Calculated properties

* clean molybdenum (110) versus OH-terminated amorphous Ta₂O₅ (4.7 OH/nm²), initial uptake of MoCl5 after the inhibitor pyridine (100 Pa; a layer with a one-molecule gap in each cell wherever it stays), at 10 Pa precursor: transition-state theory on r2SCAN+rVV10 (no better than guessing on published processes) (remark: this method missed its lab check on sticking probabilities; first steps on ideal surfaces, not a film's selectivity; one patch of a glass that a learned potential made; the slab has a lower form; this approach missed its lab check on selectivity; uptake on Mo(110) may be too high; uptake on Ta2O5 may be too high) log10 of the relative uptake rate on Mo(110) versus Ta₂O₅ at 250 °C 0.0, log10 of the relative uptake rate on Mo(110) versus Ta₂O₅ at 400 °C 0.0, log10 of the relative uptake rate on Mo(110) versus Ta₂O₅ at 550 °C 0.0
* H interstitial near the Al₂O₃/GaN(0001) interface, interface 2: amorphous Al₂O₃ on the (0001̄) N-terminated face of GaN, site 4.6 Å into the Al₂O₃, bonded to 1 O at q = +1, to 1 Al at q = -1: DFT (r2SCAN) (remark: one site in one model; its depth differs with its charge; the same calculation in HSE06 missed its lab check) Fermi level position above the GaN VBM where the stable charge state changes between +1 and -1 2.20 eV
* amorphous multicomponent oxide with In, Ga and Zn cations in a mole ratio of 2:1:1, H atom (neighbours Zn at 1.66 Å (which has 3 O), Zn at 1.77 Å (2 O), In at 2.31 Å (4 O); nearest O at 2.69 and 2.71 Å) at an O vacancy holding one H (charge -1; as H on metal; the missing O was bonded to 2 In and 2 Zn; nearest metals Zn at 1.5 Å, Zn at 2.1 Å, In at 2.5 Å, In at 2.5 Å and In at 2.9 Å): DFT (r2SCAN) (remark: such values missed their lab check, which had only other elements; a learned potential made the glass; it may ionize in a larger cell; metals trap two of the electrons, and in HSE06 such forms are almost never as stable as charge +1; includes a lasting rearrangement of the glass) C_Q(²H) 0.047 MHz, asymmetry parameter η of the electric field gradient tensor 0.80
* an antiparallel bilayer of PtS2 in AbC AcB stacking, at +2% biaxial strain, sites lettered from the bottom, anions in capitals: rev-vdW-DF2 with spin-orbit coupling (remark: not checked against measurements) avg. ESP at upper-layer atoms minus avg. ESP at lower-layer atoms 100.0 mV
* diamond cubic Si, Os at an interstitial site, charge 0, spin 1, about Td symmetry, nucleus: Os with 10 Si at 2.45 to 2.72 Å, part of the defect and with the most spin: hybrid DFT (HSE06) ∫(ρ↑ − ρ↓) dV over the atom's Voronoi cell 0.878 electrons, site-projected net spin of s character (PAW sphere) 0.048 electrons, p-projected spin magnetization within the atom's PAW sphere 0.005 electrons, integrated d spin density inside the atomic PAW sphere 0.837 electrons, f-orbital spin population in the atom's PAW sphere -0.003 electrons
* nitrogen-on-oxygen substitutional defect in amorphous indium-gallium-zinc oxide (In:Ga:Zn molar ratio of 5:1:6), O site with Ga–O = 1.82 Å and In–O = 2.15, 2.16 Å before defect formation, EF = E_CBM, chemical potentials from ½N₂ and ½O₂: hybrid DFT (HSE06) (remark: a learned potential made the glass; not checked against measurements, and a related check on crystals missed; one site in one model; may include the glass's own relaxation) charged-state formation energy (q = +1) 4.54 eV, charged-state formation energy (q = -1) 4.22 eV
* antipolar orthorhombic (Pbca) Hf₀.₅Zr₀.₅O₂ doped with 6.25 cat.% Ce, cell and ions relaxed to zero stress, single Hf₁₅Zr₁₅Ce₂O₆₄ SQS cell: r2SCAN+rVV10 effective coordination of Ce atoms 6.8, average bond length of Ce 2.263 Å, effective coordination of Hf atoms 6.9, average bond length of Hf 2.138 Å, effective coordination of Zr atoms 6.8, average bond length of Zr 2.151 Å
* a-SiO₂ with CH₃ bonded to surface Si at 4.1 groups/nm², C atom (in a molecule with no bond to the surface; bonded to 2 H, O and C; one of 4 alike) of intact adsorbed Si(OEt)4, θ = 0.69 nm⁻²: HSE06 ΔSCF on r2SCAN+rVV10 geometries (remark: not checked against measurements; one small patch, and a learned potential made the glass) core-level C 1s binding-energy shift (relative to C bonded to 2 H, O and C in gaseous Si(OEt)4) -1.02 eV
* SiHCH2CHCH2 adsorbed on Ni-terminated δ-Ni2Si(100) (axes b < a < c): r2SCAN+rVV10//rev-vdW-DF2 (remark: the same calculation in rev-vdW-DF2 missed its lab check) formation energy taking CH₄(g), SiH₄(g) and H₂(g) as reference states 1.10 eV
* magnesium-doped Hf₀.₅Zr₀.₅O₂, antipolar orthorhombic phase (Pbca), 9.38% of cation sites doped, 4.69% of oxygen sites vacant as compensation, cell and ions relaxed to zero stress, single Zr₁₅Hf₁₄Mg₃O₆₁ SQS cell: r2SCAN+rVV10 effective coordination of O atoms 3.4, average bond length of O 2.131 Å
* the Si vacancy on Sc/Si-terminated CrB-type ScSi(001), ideal cut: DFT (r2SCAN) (remark: not checked against measurements; may include the magnetism of the slab's underside; uses lower magnetic states in which it wasn't relaxed) effective formation energy for the stoichiometric composition of the bulk at 300 °C, relative to that bulk 0.76 eV
* isolated slab with 8 metal-atom layers built from bulk ferroelectric Pca21 ZrO₂ in the (100) orientation, clean slab with relaxed in-plane lattice vectors, areas from the initial (as-cut) cell, polar axis along [001]: LDA on r2SCAN+rVV10 geometries (remark: not checked against measurements) parent bulk phase energy with the monoclinic (P21/c) bulk set to zero 40.1 meV per cation
* gas-phase dissociative ionization e⁻ + GeMe3(OtBu) → GeMe2(OtBu) + CH3⁺ + 2 e⁻: B2GP-PLYP-D3(BJ)//ωB97X-D3(BJ) (remark: not checked against measurements) 0 K thermochemical limit for the reaction 13.10 eV
* H–Sr pair (neutral atoms, isolated), lowest electronic state found, head-on collision, vs. center-of-mass energy: scalar-relativistic MP2 (remark: not checked against measurements) minimum interatomic separation R_min in a collision at 3000 eV 0.0933 Å
* adsorbed CH₃CH₂CH₂CH₃ on Al-terminated RuAl(100): rev-vdW-DF2 (remark: this method missed its lab check) E_ads (negative if bound) -0.38 eV, formation energy relative to CH₄(g) and H₂(g) 1.58 eV
* the transition state of the gas-phase oxygen transfer Ru(PhEt) + N2O → RuO(PhEt) + N2, singlet path; PhEt: ethylbenzene: ωB97X-D3(BJ) r(N–O) for the bond being broken 1.24 Å, Mayer bond order of the breaking N–O bond 1.55, distance between the Ru and O atoms of the bond being made 3.24 Å, BO_Mayer(Ru–O) of the forming bond 0.15